Computed values

Task: estimate the MACE-MPA-0 (machine-learned potential) result for trigonal ZrTi₂Re₈Al (P3m1).
Answer: θD from the mean sound velocity 312.8 K

Q: What does DFT-HSE06 give for Mg6TeSe5 (C2/m)?
A: The θD from the mean sound velocity is 371.0 K.

Q: What does PBE0 give for Cs2CaZn2Se2S2 (C2/m)?
A: The θD from the mean sound velocity is 213.9 K.

Task: estimate the SevenNet-0 (machine-learned potential) result for rhombohedral ordered Cs₀.₅K₀.₅OsF₆ (R3̄m).
Answer: θD from the mean sound velocity 152.8 K